DFT results

Cm(NO₃)(OH)₂ [P2₁] / r2SCAN+rVV10 / calculated band gap: 3.19 eV
Li5RhO5 [C2/m] / HSE / calculated band gap: 0.00 eV
AlCrCl₆ [C2] / HSE / calculated band gap: 3.98 eV
La(OH)S [P2₁/m] / HSE / calculated band gap: 3.69 eV
La₆RuZn₂ [Amm2] / r²SCAN / calculated band gap: 0.00 eV
La₂PdPtSb₂ [P3m1] / HSE / calculated band gap: 0.00 eV
Cs₂PbF₈ [C2/m] / HSE / calculated band gap: 5.17 eV
Fr₂AgF₆ [I4/mmm] / HSE / calculated band gap: 2.00 eV
BaSr₇Fe₈O₂₄ [Pm3̄m] / HSE / calculated band gap: 0.00 eV
Na₂LiPSe₄ [I4̄] / HSE / calculated band gap: 2.30 eV
Mg₁₆HfAl₁₂ [R3m] / r²SCAN / calculated band gap: 0.00 eV
KGdTe₂O₈ [Cmcm] / HSE / calculated band gap: 3.41 eV